An O atom (bonded to 2 Si at 1.60 to 1.61 Å with an angle of 150°; 2.4 Å from the defect's centre; 6.4 Å into the amorphous SiO2 from the interface) at an O vacancy (charge 0; 5.9 Å into the amorphous SiO2 from the interface) in a stack of Al₂O₃ on SiO₂ (both amorphous) was studied in r²SCAN ΔSCF on HSE06 geometries (remark: atoms' shifts narrowly missed their lab check; one small model of the interface), where its XPS binding-energy shift of O 1s from the same atom's defect-free value equals -0.27 eV.